Relaxed structures from a DFT study of the Ga vacancy at the Ga core of the 30° Shockley partial in GaP (F-43m)

They can include metastable forms and reference structures, such as a clean host or a free molecule. Learned potentials proposed many of the starting structures, and made any amorphous part.

The defect in the dipole's cell (Ga287P288, charge -3), relaxed in r2SCAN:
575
Lattice="20.6184 -18.908 0.9328 19.5518 18.908 -0.8187 0 0 15.4207" pbc="T T T"
P 12.018 9.047 -0.343
Ga 27.637 9.861 -0.271
P 16.534 5.895 -0.174
Ga 25.457 6.687 -0.185
P 18.746 9.038 -0.157
P 25.424 9.047 -0.197
Ga 14.261 9.831 -0.226
P 14.283 12.196 -0.206
P 21.084 2.747 -0.056
Ga 16.587 3.532 -0.106
Ga 23.303 3.534 -0.073
P 23.237 5.895 -0.135
Ga 18.766 6.677 -0.14
Ga 20.976 9.826 -0.149
P 20.984 12.187 -0.121
Ga 16.524 12.98 -0.132
Ga 23.212 12.98 -0.145
P 16.581 15.339 -0.053
P 23.253 15.339 -0.075
Ga 18.824 16.133 -0.025
P 12.285 -0.407 0.115
P 25.799 -0.369 0.095
Ga 14.491 0.387 0.058
Ga 21.205 0.387 0.061
Ga 28.093 0.422 0.148
Ga 12.426 -2.756 0.264
Ga 25.861 -2.727 0.261
P 28.175 -6.667 0.394
P 30.443 -3.425 0.421
Ga 10.274 -5.876 0.453
Ga 30.407 -5.8 0.488
P 10.225 -3.522 0.458
P 8.071 -6.702 0.575
Ga 5.931 -2.772 0.69
Ga 32.733 -2.596 0.776
P 6.098 -0.408 0.831
Ga 3.898 0.397 0.906
P 32.683 -0.272 1.037
P 39.608 -0.407 1.062
Ga 37.4 0.388 1.108
P 4.08 2.765 1.147
Ga 6.346 3.536 1.221
P 6.392 5.906 1.316
Ga 33.079 3.607 1.402
P 33.209 5.96 1.455
Ga 8.647 6.66 1.492
P 31.001 2.632 1.592
P 10.955 2.687 1.62
Ga 28.782 6.729 1.613
P 28.751 9.08 1.632
Ga 10.896 9.866 1.558
Ga 13.187 3.507 1.734
P 13.158 5.881 1.659
P 26.573 5.91 1.732
Ga 15.394 6.673 1.738
P 15.386 9.039 1.714
Ga 24.311 9.825 1.74
P 17.729 2.748 1.841
Ga 26.634 3.543 1.784
P 19.891 5.891 1.795
Ga 22.116 6.676 1.789
P 22.088 9.035 1.775
Ga 17.623 9.824 1.766
P 17.64 12.187 1.794
P 24.306 12.18 1.771
Ga 19.874 12.976 1.815
P 24.421 2.747 1.856
Ga 19.952 3.531 1.856
P 19.927 15.337 1.89
Ga 22.162 16.139 1.875
P 15.647 -0.398 1.993
P 22.355 -0.398 1.988
Ga 11.114 0.34 2.037
Ga 17.855 0.389 1.971
Ga 24.579 0.384 1.964
P 18.007 -16.145 2.102
Ga 20.229 -15.349 2.079
P 20.247 -3.539 2.107
Ga 15.76 -2.755 2.116
Ga 22.472 -2.756 2.116
P 29.283 -0.254 2.109
P 20.299 -12.984 2.157
Ga 15.863 -12.176 2.204
Ga 22.531 -12.198 2.172
P 15.876 -9.819 2.233
P 22.556 -9.833 2.2
Ga 18.094 -9.038 2.195
Ga 24.793 -9.05 2.247
P 18.076 -6.68 2.18
P 24.791 -6.685 2.224
Ga 13.607 -5.9 2.244
Ga 20.298 -5.897 2.17
P 13.554 -3.547 2.19
P 27.012 -3.519 2.213
Ga 11.417 -9.04 2.342
Ga 27.028 -5.878 2.293
Ga 29.229 -2.585 2.261
P 29.283 -9.864 2.391
P 11.393 -6.687 2.357
P 31.529 -6.663 2.444
Ga 6.972 -5.932 2.529
Ga 9.177 -2.751 2.474
Ga 33.775 -5.889 2.637
P 6.984 -3.591 2.598
P 33.818 -3.528 2.701
Ga 36.073 -2.755 2.806
P 2.761 -0.398 2.828
Ga 7.201 0.381 2.801
Ga 0.552 0.397 2.884
Ga 33.964 0.41 2.892
P 36.206 -0.389 2.988
P 9.264 -0.53 3.103
P 7.458 2.736 3.163
P 34.23 2.771 3.27
Ga 29.915 3.614 3.389
Ga 32.093 6.724 3.39
Ga 9.749 3.436 3.471
P 9.769 5.835 3.457
P 29.874 5.965 3.53
P 12.015 9.042 3.512
Ga 12.007 6.658 3.559
Ga 14.255 9.833 3.627
Ga 27.64 9.837 3.578
P 14.274 12.204 3.644
P 14.361 2.727 3.697
P 27.73 2.763 3.714
Ga 16.585 3.527 3.748
P 16.533 5.89 3.68
P 23.236 5.891 3.715
Ga 18.764 6.673 3.715
Ga 25.456 6.684 3.661
P 18.744 9.034 3.696
P 25.423 9.04 3.657
Ga 20.974 9.822 3.705
P 20.981 12.182 3.734
Ga 16.517 12.982 3.718
Ga 23.207 12.975 3.712
Ga 27.842 0.379 3.783
P 21.083 2.745 3.793
Ga 23.298 3.53 3.77
P 16.569 15.345 3.793
P 23.244 15.335 3.786
Ga 18.812 16.138 3.824
P 19.009 -0.399 3.901
P 25.639 -0.402 3.941
Ga 14.541 0.368 3.931
Ga 21.219 0.386 3.894
P 21.336 -16.141 3.997
Ga 16.887 -15.351 4.037
Ga 23.58 -15.351 4.013
P 16.901 -3.545 4.041
Ga 19.114 -2.757 4.02
P 12.35 -0.419 3.993
P 16.961 -12.984 4.115
P 23.645 -12.985 4.099
Ga 19.182 -12.197 4.089
P 19.204 -9.833 4.119
Ga 21.431 -9.049 4.123
P 21.419 -6.688 4.106
Ga 16.952 -5.902 4.105
Ga 23.651 -5.907 4.134
P 23.602 -3.548 4.068
Ga 12.451 -2.771 4.134
Ga 25.836 -2.754 4.094
Ga 25.89 -12.207 4.169
P 12.541 -9.836 4.242
P 25.917 -9.837 4.189
Ga 14.756 -9.047 4.167
P 14.737 -6.693 4.156
P 28.169 -6.673 4.249
Ga 28.161 -9.05 4.293
Ga 10.304 -5.954 4.334
Ga 30.409 -5.842 4.341
P 30.418 -3.464 4.251
P 8.079 -6.726 4.432
P 10.273 -3.621 4.362
Ga 5.918 -2.768 4.553
Ga 32.683 -2.748 4.629
P 6.04 -0.4 4.714
Ga 3.854 0.4 4.791
P 32.932 -0.383 4.921
P 39.553 -0.398 4.894
Ga 37.332 0.401 4.93
P 4.068 2.766 5.01
Ga 6.334 3.537 5.08
Ga 33.193 3.598 5.23
P 6.387 5.905 5.177
Ga 30.913 0.626 5.283
P 33.199 5.949 5.306
Ga 8.643 6.656 5.348
P 30.956 2.913 5.41
Ga 10.895 9.855 5.415
P 10.937 2.652 5.478
P 13.15 5.862 5.513
Ga 28.768 6.718 5.469
P 28.752 9.065 5.49
Ga 13.184 3.483 5.585
Ga 26.612 3.547 5.619
P 19.894 5.89 5.649
P 26.561 5.907 5.588
Ga 15.389 6.662 5.59
Ga 22.118 6.672 5.642
P 15.382 9.031 5.564
P 22.085 9.03 5.629
Ga 17.619 9.818 5.618
Ga 24.308 9.814 5.595
P 17.635 12.181 5.642
P 24.298 12.167 5.626
P 17.74 2.746 5.692
P 24.405 2.748 5.71
Ga 19.96 3.53 5.71
Ga 19.867 12.971 5.666
P 19.912 15.332 5.736
Ga 22.141 16.136 5.726
P 15.721 -0.41 5.839
P 28.941 -0.398 5.832
Ga 17.909 0.39 5.823
Ga 24.515 0.389 5.835
Ga 20.217 -15.349 5.931
P 22.313 -0.406 5.852
Ga 11.153 0.31 5.923
P 17.986 -16.141 5.952
P 20.29 -12.984 6.01
Ga 22.525 -12.199 6.027
Ga 18.089 -9.046 6.05
P 18.07 -6.687 6.035
Ga 20.292 -5.904 6.026
P 13.597 -3.577 6.036
P 20.238 -3.545 5.963
Ga 15.794 -2.767 5.97
Ga 22.461 -2.763 5.972
Ga 15.863 -12.186 6.056
P 15.869 -9.829 6.088
P 22.551 -9.834 6.056
Ga 24.789 -9.054 6.106
P 24.784 -6.688 6.081
Ga 13.63 -5.93 6.096
P 26.989 -3.531 6.07
Ga 29.241 -2.739 6.129
P 29.28 -9.868 6.248
Ga 11.435 -9.106 6.194
P 11.436 -6.774 6.206
Ga 27.023 -5.896 6.152
P 31.529 -6.672 6.306
Ga 6.965 -5.961 6.377
Ga 9.185 -2.903 6.35
Ga 33.776 -5.9 6.499
P 6.96 -3.618 6.455
P 33.81 -3.53 6.58
Ga 36.073 -2.765 6.661
P 2.698 -0.401 6.678
Ga 0.507 0.403 6.717
Ga 7.071 0.381 6.704
P 36.21 -0.395 6.858
P 9.161 -0.614 7.037
Ga 33.999 0.435 6.956
P 7.459 2.721 7.02
P 34.218 2.793 7.165
Ga 9.762 3.435 7.333
P 9.768 5.831 7.311
Ga 32.101 6.704 7.267
Ga 29.869 3.609 7.405
P 29.872 5.957 7.386
Ga 12.009 6.653 7.412
P 12.016 9.036 7.367
Ga 27.634 9.83 7.431
P 14.378 2.732 7.547
P 16.538 5.892 7.533
Ga 25.451 6.677 7.524
P 25.42 9.033 7.514
Ga 14.257 9.824 7.479
P 14.28 12.192 7.496
P 27.695 2.772 7.567
Ga 16.601 3.531 7.599
Ga 23.299 3.532 7.636
P 23.233 5.89 7.575
Ga 18.769 6.674 7.569
P 18.743 9.034 7.55
Ga 20.973 9.818 7.56
P 20.973 12.178 7.588
Ga 16.522 12.972 7.571
Ga 23.198 12.967 7.566
P 16.575 15.333 7.643
P 23.219 15.324 7.635
Ga 14.622 0.38 7.747
Ga 27.823 0.423 7.732
P 21.084 2.744 7.654
Ga 18.814 16.133 7.677
P 21.324 -16.138 7.848
P 12.463 -0.448 7.787
P 19.008 -0.401 7.778
P 25.631 -0.402 7.777
Ga 21.211 0.385 7.772
Ga 16.893 -15.346 7.9
Ga 23.569 -15.345 7.87
Ga 19.18 -12.196 7.947
P 16.909 -3.551 7.907
P 23.595 -3.547 7.924
Ga 19.119 -2.759 7.883
P 16.954 -12.981 7.976
P 23.639 -12.982 7.956
Ga 25.888 -12.214 8.032
P 19.199 -9.833 7.977
P 25.916 -9.842 8.049
Ga 14.758 -9.058 8.03
Ga 21.428 -9.05 7.98
P 14.743 -6.703 8.021
P 21.415 -6.688 7.963
Ga 16.956 -5.908 7.967
Ga 23.647 -5.908 7.993
Ga 12.498 -2.809 7.97
Ga 25.826 -2.757 7.963
P 12.545 -9.859 8.114
P 28.168 -6.677 8.108
P 30.426 -3.465 8.132
Ga 28.161 -9.056 8.151
Ga 10.33 -6.062 8.154
Ga 30.41 -5.85 8.204
P 10.352 -3.753 8.16
P 8.079 -6.737 8.281
Ga 5.881 -2.78 8.405
Ga 32.697 -2.699 8.518
P 5.919 -0.411 8.579
Ga 3.764 0.413 8.641
P 39.573 -0.404 8.744
Ga 37.378 0.401 8.784
P 32.846 -0.346 8.881
P 4.058 2.767 8.865
Ga 6.343 3.512 8.949
P 6.389 5.887 9.037
Ga 33.16 3.603 9.144
P 33.201 5.952 9.188
Ga 8.644 6.649 9.207
P 9.217 -0.618 9.332
P 10.991 2.682 9.325
P 30.948 2.887 9.324
Ga 28.764 6.731 9.331
P 28.751 9.074 9.342
Ga 10.896 9.853 9.271
Ga 13.216 3.516 9.437
P 13.165 5.885 9.366
P 26.564 5.903 9.448
Ga 15.402 6.674 9.445
P 15.387 9.038 9.42
Ga 26.621 3.542 9.523
P 19.895 5.892 9.507
Ga 22.12 6.674 9.503
P 22.088 9.033 9.486
Ga 17.623 9.822 9.474
Ga 24.311 9.819 9.451
P 17.635 12.183 9.501
P 24.304 12.175 9.477
Ga 19.867 12.972 9.523
P 17.741 2.749 9.552
P 24.412 2.747 9.575
Ga 19.962 3.531 9.571
P 19.908 15.332 9.594
Ga 22.135 16.134 9.584
P 15.703 -0.403 9.71
P 22.329 -0.403 9.718
P 28.883 -0.391 9.665
Ga 11.322 0.346 9.665
Ga 17.899 0.391 9.696
Ga 24.537 0.388 9.706
P 17.993 -16.141 9.808
Ga 20.22 -15.344 9.787
P 20.241 -3.543 9.827
Ga 15.795 -2.762 9.83
Ga 22.465 -2.761 9.837
P 20.29 -12.981 9.866
Ga 15.864 -12.183 9.925
Ga 22.523 -12.196 9.885
P 22.549 -9.833 9.912
Ga 18.09 -9.044 9.911
P 18.072 -6.685 9.899
P 24.78 -6.691 9.938
Ga 20.294 -5.902 9.886
P 13.599 -3.572 9.903
P 26.975 -3.539 9.929
P 15.87 -9.826 9.953
Ga 24.787 -9.055 9.963
Ga 13.629 -5.927 9.956
Ga 27.018 -5.9 10.011
Ga 9.217 -2.899 10.029
Ga 29.208 -2.715 9.985
Ga 30.943 0.632 9.982
P 29.281 -9.873 10.103
Ga 11.437 -9.102 10.066
P 11.434 -6.767 10.079
P 31.535 -6.674 10.163
Ga 6.972 -5.944 10.227
P 6.982 -3.596 10.286
Ga 33.786 -5.91 10.351
P 33.837 -3.549 10.425
Ga 36.101 -2.776 10.519
P 2.675 -0.405 10.543
Ga 7.232 0.332 10.451
Ga 0.496 0.405 10.589
P 36.329 -0.418 10.71
Ga 34.139 0.364 10.79
P 7.514 2.683 10.865
P 34.247 2.752 11.019
Ga 32.102 6.731 11.145
Ga 9.796 3.43 11.191
P 9.779 5.829 11.162
P 12.018 9.043 11.224
Ga 29.903 3.697 11.287
P 29.865 6.023 11.257
Ga 12.014 6.661 11.268
Ga 14.261 9.828 11.336
Ga 27.64 9.843 11.289
P 14.371 2.743 11.405
P 27.742 2.76 11.44
P 16.538 5.896 11.39
P 23.239 5.891 11.433
Ga 18.769 6.677 11.426
Ga 25.458 6.682 11.386
P 18.746 9.038 11.407
P 25.424 9.04 11.369
Ga 20.975 9.824 11.416
P 14.281 12.193 11.358
P 20.98 12.184 11.442
Ga 16.523 12.973 11.433
Ga 23.206 12.977 11.418
P 21.088 2.746 11.514
Ga 16.596 3.534 11.457
Ga 23.306 3.529 11.503
P 16.581 15.332 11.512
P 23.242 15.335 11.481
Ga 18.82 16.134 11.542
P 19.01 -0.395 11.645
Ga 14.545 0.385 11.6
Ga 21.226 0.388 11.643
Ga 27.833 0.379 11.634
P 21.323 -16.136 11.705
Ga 23.57 -15.344 11.729
Ga 19.117 -2.753 11.745
P 12.358 -0.418 11.653
P 25.633 -0.401 11.663
Ga 16.899 -15.35 11.761
P 16.963 -12.983 11.835
P 23.641 -12.98 11.811
Ga 19.184 -12.196 11.806
P 19.203 -9.832 11.835
Ga 21.431 -9.048 11.838
P 21.418 -6.686 11.822
Ga 16.953 -5.898 11.827
P 16.903 -3.54 11.771
P 23.6 -3.545 11.785
Ga 12.461 -2.777 11.811
Ga 25.833 -2.754 11.833
Ga 25.891 -12.214 11.886
P 25.92 -9.84 11.901
Ga 14.759 -9.041 11.893
P 14.738 -6.687 11.886
Ga 23.65 -5.904 11.852
P 12.545 -9.83 11.99
Ga 28.164 -9.049 12.006
P 28.175 -6.669 11.961
Ga 10.306 -5.951 11.99
P 10.284 -3.614 11.98
P 30.443 -3.444 11.971
P 8.081 -6.719 12.133
Ga 30.417 -5.83 12.055
Ga 5.913 -2.759 12.253
Ga 32.741 -2.728 12.364
P 6.024 -0.396 12.377
Ga 3.839 0.395 12.453
Ga 31.039 0.625 12.478
P 39.594 -0.406 12.628
P 33.097 -0.416 12.741
Ga 37.399 0.399 12.68
P 4.075 2.758 12.708
Ga 6.361 3.494 12.788
P 6.397 5.878 12.879
Ga 33.198 3.592 12.992
P 33.215 5.95 13.04
Ga 8.648 6.652 13.055
Ga 10.894 9.866 13.126
P 9.084 -0.547 13.25
P 10.982 2.69 13.191
P 30.997 2.878 13.163
P 13.165 5.889 13.223
Ga 28.769 6.747 13.216
P 28.748 9.094 13.209
Ga 13.202 3.519 13.297
P 26.572 5.905 13.307
Ga 15.4 6.678 13.302
P 15.389 9.042 13.277
P 22.088 9.035 13.34
Ga 17.625 9.825 13.332
Ga 24.311 9.824 13.306
P 24.304 12.179 13.331
P 24.429 2.748 13.435
P 17.732 2.75 13.408
Ga 19.955 3.531 13.426
Ga 26.646 3.537 13.376
P 19.893 5.892 13.362
Ga 22.118 6.676 13.357
P 17.642 12.186 13.36
Ga 19.875 12.977 13.38
Ga 22.162 16.139 13.437
P 29.11 -0.323 13.53
Ga 17.858 0.392 13.546
P 19.927 15.337 13.453
Ga 20.222 -15.345 13.647
P 15.645 -0.393 13.566
P 22.357 -0.396 13.589
Ga 11.168 0.336 13.557
Ga 24.582 0.389 13.605
P 17.998 -16.139 13.673
P 20.297 -12.981 13.724
Ga 22.529 -12.194 13.741
Ga 20.297 -5.897 13.743
P 20.245 -3.538 13.684
Ga 15.765 -2.751 13.686
Ga 22.47 -2.754 13.697
Ga 15.87 -12.177 13.78
P 15.875 -9.82 13.808
P 22.557 -9.829 13.768
Ga 18.094 -9.038 13.767
Ga 24.795 -9.044 13.816
P 18.074 -6.68 13.754
P 24.794 -6.678 13.791
Ga 13.608 -5.896 13.812
P 13.56 -3.541 13.758
P 27.015 -3.51 13.782
Ga 29.264 -2.668 13.844
Ga 11.417 -9.035 13.922
P 11.395 -6.683 13.933
Ga 27.034 -5.875 13.864
Ga 9.17 -2.754 13.912
P 29.283 -9.87 13.956
P 31.529 -6.661 14.021
Ga 6.969 -5.935 14.081
P 6.981 -3.597 14.142
Ga 33.783 -5.904 14.213
P 33.832 -3.554 14.3
Ga 7.263 0.362 14.339
Ga 36.088 -2.766 14.379
P 2.753 -0.4 14.393
Ga 0.552 0.399 14.452
P 36.306 -0.408 14.586
P 7.492 2.717 14.737
Ga 34.094 0.37 14.758
P 34.247 2.766 14.897
Ga 9.774 3.45 15.04
P 9.775 5.844 15.019
Ga 32.095 6.74 14.982
P 29.889 5.953 15.098
Ga 12.013 6.665 15.124
Ga 29.971 3.586 15.2
P 14.359 2.744 15.263
P 27.764 2.77 15.296
P 18.991 -0.395 15.485
P 21.338 -16.139 15.559
Ga 23.584 -15.351 15.575
Ga 16.89 -15.346 15.622
P 16.891 -3.537 15.618
P 23.623 -3.531 15.634
Ga 19.107 -2.753 15.594
P 16.97 -12.979 15.69
P 23.648 -12.985 15.664
Ga 19.188 -12.192 15.66
Ga 25.896 -12.213 15.728
P 19.211 -9.828 15.688
Ga 14.754 -9.034 15.741
Ga 21.437 -9.042 15.691
P 14.73 -6.679 15.731
P 21.429 -6.68 15.674
Ga 16.946 -5.895 15.677
Ga 23.662 -5.893 15.703
P 12.537 -9.814 15.824
P 25.922 -9.839 15.751
Ga 28.164 -9.045 15.857
